Simulation summary

the aqueous conversion of [VO2(H2PO4)(H2O)3] (distorted octahedral, singlet, ligand bound by 1 phosphoryl O, protonated at phosphoryl O ×2) to [VO2(H2PO4)(H2O)2] (trigonal bipyramidal, singlet, ligand bound by 1 phosphoryl O, protonated at phosphoryl O ×2), balanced by liquid water; ligand, in any protonation state: phosphate; r²SCAN-D4/SMD//B3LYP-D4 with no outer waters (remark: not checked against measurements); ΔG° at 25 °C: -7.8 kJ mol⁻¹
6-cation-layer rutile (P42/mnm) TiO₂(100) slab in vacuum, in-plane lattice relaxed, with areas as cut, bare; one-shot HSE06 on r²SCAN+rVV10 orbitals and geometries (remark: not checked against measurements; these methods wrongly put other TiO2 phases below rutile); energy difference ΔE relative to the bulk tetragonal rutile (P42/mnm) phase: 200.6 meV per cation
gas-phase electron-impact dissociative ionization CF₃OCF₃ + e⁻ → CF₃⁺ + CF₃O + 2e⁻, parent molecule: bis(trifluoromethyl) ether; ωB97M-V//ωB97X-D3(BJ); thermochemical reaction threshold ΔE(0 K): 13.48 eV
BNi₄Y (P6/mmm); RPBE (remark: not checked against measurements); resistivity–mean free path product for transport along a, constant-λ approximation: 26.1 ×10⁻¹⁶ Ω m²; ρλ along the c axis at constant λ: 9.77 ×10⁻¹⁶ Ω m²; (ρ₀λ)_avg, average over transport directions, constant mean free path: 16.8 ×10⁻¹⁶ Ω m²